- V_O–2H complex near the interface of a-Al₂O₃ on a-In₃GaZn₂O₈, 5.2 Å deep in a-Al₂O₃, measured from interface 1: HISS (remark: one site in one model; a metastable level in HSE06; the same calculation in HSE06 missed its lab check) E_t − E_v (+1/0), a-In₃GaZn₂O₈ 2.07 eV
- an O vacancy near the interface of amorphous HfO2 on amorphous In3GaZn2O8, 0.1 Å into the amorphous HfO2 from interface 1, at a site bonded to 2 Hf + 1 Zn: TASK (remark: one site in one model; one charge is only metastable; not converged with the cell's size; a lower structure may be missing; the same calculation in HSE06 missed its lab check) E_t − E_v (+2/0), a-In₃GaZn₂O₈ 2.73 eV